DFT results

SrCaPd2Ga in C2, 1:1 superlattice by r²SCAN → mean interatomic distance between strontium and its 15 nearest neighbouring atoms 3.460 Å, mean interatomic distance between calcium and its 15 nearest neighbouring atoms 3.418 Å